WC predicts that GaBP$_2$ (P$\bar{4}$m2) (+1% [001] uniaxial strain) has a strain energy of 0.911 meV atom⁻¹ and a σ (uniaxial, tension positive) of 1.880 GPa. r²SCAN predicts that Ba$_4$PbO$_5$ (I4) (+3% (001) biaxial strain) has a strain energy of 14.26 meV atom⁻¹ and a direction-averaged in-plane stress σ$_{ip}$ (positive for tension) of 3.477 GPa. PET-MAD-S 1.6 (machine-learned potential) gives Mg$_2$In$_2$O$_5$ (R3m) (under uniaxial strain of +3% in the [0001] direction, other dimensions fixed) a strain energy of 7.425 meV atom⁻¹ and a σ (uniaxial, tension positive) of 6.024 GPa. r2SCAN+rVV10 predicts that V$_6$Mo (R$\bar{3}$) (-3% (0001) biaxial strain) (remark: doubtful) has a strain energy of 10.59 meV atom⁻¹. PBEsol predicts that Ga$_3$AlN$_2$P$_2$ (Cm) (under uniaxial strain of +1.5% in the [010] direction, other dimensions fixed) has a strain energy of 2.318 meV atom⁻¹ and a σ (uniaxial, tension positive) of 3.222 GPa. r²SCAN predicts that AlSiCN (P3m1) (-2.4% [11$\bar{2}$0] uniaxial strain) has a strain energy of 8.565 meV atom⁻¹ and a σ (uniaxial, tension positive) of -11.02 GPa. SevenNet-0 (machine-learned potential) gives CuHg$_2$InSe$_4$ (I$\bar{4}$) ((001) plane strained biaxially by +1%, remaining dimensions unchanged) a strain energy of 1.676 meV atom⁻¹ and a direction-averaged in-plane stress σ$_{ip}$ (positive for tension) of 0.932 GPa. r²SCAN predicts that ordered Mg$_{0.4}$Zn$_{0.6}$Te (I$\bar{4}$m2) (-0.75% [110] uniaxial strain) has a strain energy of 0.174 meV atom⁻¹ and a σ (uniaxial, tension positive) of -0.241 GPa.